Computed values

scheelite-type YVO4, Ce(Y) center, Ce doping level: 12.5% by DFT (PBEsol) → theoretical width of the largest electronic gap close to E_F 2.757 eV, theoretical E_LUMO − E_HOMO 0.000 eV; vs experiment: undoped YVO4 (I41/amd): band gap 3.8 eV